Simulation summary

Ni4Au in R-3m, 6 GPa | CHGNet 0.3.0 (machine-learned potential) | lowest optical-branch frequency at the BZ center (negative for an imaginary mode) 22.04 cm^-1
MoHfFeAl in P4mm | SevenNet-0 (machine-learned potential) | lowest optical-branch frequency at the BZ center (negative for an imaginary mode) 100.8 cm^-1
Sr4SiGeO8 in F222, +0.75% shear strain between [100] and [001] | rigid-ion Morse (force field) | lowest optical-branch frequency at the BZ center (negative for an imaginary mode) 50.54 cm^-1
NaMgSb in F-43m | BEEF-vdW | lowest optical-branch frequency at the BZ center (negative for an imaginary mode) 161.1 cm^-1
phosphorus (P) in P2/m, ε_[010] = +0.5%, uniaxial | HSE06+D3(BJ) | lowest optical-branch frequency at the BZ center (negative for an imaginary mode) 146.1 cm^-1
LaGeN2F in Cmcm, ε_[100] = -2.4%, uniaxial | r²SCAN | lowest optical-branch frequency at the BZ center (negative for an imaginary mode) 57.29 cm^-1
CoCu2 in P-62m | PET-OMat-S (machine-learned potential) | lowest optical-branch frequency at the BZ center (negative for an imaginary mode) -40.43 cm^-1
Fe3CoNi2 in P4/mmm | r²SCAN | lowest optical-branch frequency at the BZ center (negative for an imaginary mode) 76.24 cm^-1
NbCd3 in Pm-3m | HSE | lowest optical-branch frequency at the BZ center (negative for an imaginary mode) 106.1 cm^-1
Ag4Al in Immm, 15 GPa | r²SCAN | lowest optical-branch frequency at the BZ center (negative for an imaginary mode) 73.67 cm^-1
FePt2Ni in P4/mmm, -0.5% biaxial strain in the (001) plane | HSE | lowest optical-branch frequency at the BZ center (negative for an imaginary mode) 101.8 cm^-1
chlorine monofluoride (ClF) in P21/c | LDA (remark: doubtful: it relaxed to a cell whose proportions differ from the given one's by over 8%) | lowest optical-branch frequency at the BZ center (negative for an imaginary mode) 49.29 cm^-1
LiNbIrTl in F-43m | PET-MAD-S 1.6+D3(BJ) (machine-learned potential) | lowest optical-branch frequency at the BZ center (negative for an imaginary mode) 150.7 cm^-1 | Tr(κL)/3 at 300 K 3.383 W/(m K) | κl,avg (300 K, no isotope scattering) 3.397 W/(m K)
BaSrZnMoO6 in F-43m | vdW-DF-C09 | lowest optical-branch frequency at the BZ center (negative for an imaginary mode) -73.55 cm^-1
magnesium telluride (MgTe) in R-3m, (0001) in-plane biaxial strain of -0.5% | r2SCAN+D3(BJ) | lowest optical-branch frequency at the BZ center (negative for an imaginary mode) 64.36 cm^-1
Mg4MnSe2Te3 in Imm2 | GGA-PBEsol (remark: not the ground state) | lowest optical-branch frequency at the BZ center (negative for an imaginary mode) 34.99 cm^-1
Ni2Ga2Sn in P-3m1, (0001) in-plane biaxial strain of -1.5% | r²SCAN | lowest optical-branch frequency at the BZ center (negative for an imaginary mode) 109.7 cm^-1
NbCoNiAl in F-43m, 1.5 GPa | r²SCAN | lowest optical-branch frequency at the BZ center (negative for an imaginary mode) 180.7 cm^-1
LaRu2Si2N in I4/mmm | HSE | lowest optical-branch frequency at the BZ center (negative for an imaginary mode) 53.70 cm^-1
L12 NbIr3 | r²SCAN | lowest optical-branch frequency at the BZ center (negative for an imaginary mode) 135.4 cm^-1
HfPdNiGa in F-43m | MACE-MPA-0 (machine-learned potential) | lowest optical-branch frequency at the BZ center (negative for an imaginary mode) 97.31 cm^-1
In4AlPAs4 in Imm2 | CHGNet 0.3.0 (machine-learned potential) | lowest optical-branch frequency at the BZ center (negative for an imaginary mode) 15.16 cm^-1
FeIr7 in Fm-3m, 5 GPa | SevenNet-l3i5 (machine-learned potential) (remark: not the ground state) | lowest optical-branch frequency at the BZ center (negative for an imaginary mode) 66.98 cm^-1
Ba2LaNbO6 in C2/m, ε_[100] = -2%, uniaxial | GGA-PBEsol | lowest optical-branch frequency at the BZ center (negative for an imaginary mode) 65.74 cm^-1